Calculated properties

crystal & space group & theory & result \\
\hline
Cu2CdGeSTe3 & #8 & hybrid DFT (HSE06) & minimum interatomic distance 2.287 Å \\
Rb2AsP2 & #69 & hybrid DFT (HSE06) & lattice parameter a 9.227 Å; lattice parameter b 9.866 Å; c 14.88 Å \\